Simulation summary

We ran DFT-r2SCAN on Mg8Rh2Ir in C2/m and found that its imaginary dielectric function ε2 (interband only) at 0.5 eV is 33, its imaginary dielectric function ε2 (interband only) at 0.75 eV is 33, its imaginary dielectric function ε2 (interband only) at 1 eV is 35, its imaginary dielectric function ε2 (interband only) at 1.25 eV is 29, its imaginary dielectric function ε2 (interband only) at 1.5 eV is 20 and its imaginary dielectric function ε2 (interband only) at 2 eV is 14. We ran DFT-r2SCAN on ScRhIrGa in Pmmm and found that its imaginary dielectric function ε2 (interband only) at 0.5 eV is 33, its imaginary dielectric function ε2 (interband only) at 0.75 eV is 47, its imaginary dielectric function ε2 (interband only) at 1 eV is 45, its imaginary dielectric function ε2 (interband only) at 1.25 eV is 33, its imaginary dielectric function ε2 (interband only) at 1.5 eV is 28 and its imaginary dielectric function ε2 (interband only) at 2 eV is 19. When orthorhombic Ir3Rh3V2 in Pmmm is calculated with DFT-r2SCAN, the imaginary dielectric function ε2 (interband only) at 3 eV is 23 and the imaginary dielectric function ε2 (interband only) at 5 eV is 7.6. When tetragonal Ag2CuGeS4 in I-4 is calculated with DFT-r2SCAN, the imaginary dielectric function ε2 (interband only) at 0.5 eV is 20, the imaginary dielectric function ε2 (interband only) at 0.75 eV is 8.0, the imaginary dielectric function ε2 (interband only) at 1 eV is 4.2, the imaginary dielectric function ε2 (interband only) at 1.25 eV is 1.7, the imaginary dielectric function ε2 (interband only) at 1.5 eV is 1.0 and the imaginary dielectric function ε2 (interband only) at 2 eV is 0.60.